{"compound": "In6Al7", "space_group": "R-3m", "method": "r2SCAN meta-GGA", "L*": 97, "CIE a*": 0.00, "CIELAB b* (+ yellow, − blue)": 0.00, "CIELAB chroma C*": 0.00}
{"compound": "Rb2NaMnO4", "space_group": "P21/m", "method": "r2SCAN+U shifted to the HSE06 gap", "long-wavelength index of refraction": 1.76, "high-frequency dielectric constant ε∞": 3.11, "index of refraction n for 589 nm light": 1.81, "long-wavelength Δn": 0.040, "birefringence at 589 nm": 0.044, "Abbe number Vd": 22}
{"compound": "Er2HfS5", "space_group": "Pnma", "method": "r2SCAN meta-GGA", "ΔHf [eV/atom]": -2.16}
{"compound": "AgBi2CuO2Se2", "space_group": "P-4m2", "method": "r2SCAN meta-GGA", "m*_DOS (electrons) [m_e]": 0.24, "conduction-band effective DOS at 300 K [per cm³]": 2.9e+18, "energy separation between the two lowest conduction bands [eV]": 0.23, "effective mass of holes [m_e]": 0.72, "effective hole mass for density of states calculations [m_e]": 2.5, "effective density of states in the valence band at 300 K [per cm³]": 1e+20}
{"compound": "TiCu2Au", "space_group": "F-43m", "method": "r2SCAN meta-GGA", "intraband plasma frequency [eV]": 4.34, "Fermi velocity vF (rms) [×10⁵ m/s]": 3.56, "electrical resistivity times electron MFP [×10⁻¹⁶ Ω m²]": 10.1}
{"compound": "NiPdP", "space_group": "P4/nmm", "method": "r2SCAN meta-GGA", "unscreened Drude plasma frequency ħω_p [eV]": 4.45, "energy of the lowest plasmon mode [eV]": 19.17, "absorptance averaged over the solar spectrum in the opaque limit [%]": 43, "VLT (10 nm film) [%]": 40, "width of the hyperbolic region [eV]": 0.00, "average imaginary part of the interband relative permittivity (800–2500 nm)": 31}
{"compound": "Ag3Zn2F8", "space_group": "C2/m", "method": "r2SCAN meta-GGA", "mean Bader charge on silver atoms [e]": 0.91, "mean Bader charge on zinc atoms [e]": 1.52, "mean Bader charge on fluorine atoms [e]": -0.72}
{"compound": "LaAgGe2S6", "space_group": "C2/c", "method": "r2SCAN+SOC", "band gap Eg including spin-orbit coupling (r2SCAN) [eV]": 1.84}
{"compound": "Sc5Si6", "space_group": "Cmmm", "method": "r2SCAN meta-GGA", "unscreened Drude plasma frequency ħω_p [eV]": 3.32, "minimum unscreened ħω_p over polarizations [eV]": 2.26, "energy of the lowest plasmon mode [eV]": 16.58, "absorptance averaged over the solar spectrum in the opaque limit [%]": 47, "VLT (10 nm film) [%]": 25, "width of the hyperbolic region [eV]": 0.00}
{"compound": "CrCoIrAl", "space_group": "F-43m", "method": "r2SCAN meta-GGA", "absorption cross section per unit volume of a small sphere in water from 400 to 700 nm [μm²/μm³]": 6.7, "absorption cross section per unit volume of a small sphere in water from 700 to 1350 nm [μm²/μm³]": 4.2}
{"compound": "CaGeBr4", "space_group": "C2", "method": "r2SCAN+rVV10 shifted to the HSE06 gap", "long-wavelength index of refraction": 2.06, "high-frequency dielectric constant ε∞": 4.26, "index of refraction n for 589 nm light": 2.15, "long-wavelength Δn": 0.070, "birefringence at 589 nm": 0.082, "Abbe number Vd": 17}
{"compound": "KSb3O4Br2", "space_group": "Amm2", "method": "r2SCAN meta-GGA", "V/N [Å3/atom]": 19.6}
{"compound": "Ti3CAs", "space_group": "Cmcm", "method": "r2SCAN meta-GGA", "ε2^inter(3 eV)": 13, "ε2^inter(5 eV)": 11}
{"compound": "SrMg4Zn", "space_group": "Pmma", "method": "r2SCAN meta-GGA", "N_4d(EF) of Sr in states/(eV·Sr atom)": 0.88, "N_3d(EF) of Zn in states/(eV·Zn atom)": 0.004}
{"compound": "FrBaSbS4", "space_group": "P21/m", "method": "HSE06 hybrid DFT", "calculated band gap [eV]": 3.10}
{"compound": "Sc2FeC2", "space_group": "Pnma", "method": "r2SCAN meta-GGA", "μ_0M_s [T]": 0.096, "spin polarization at the Fermi level [%]": -2}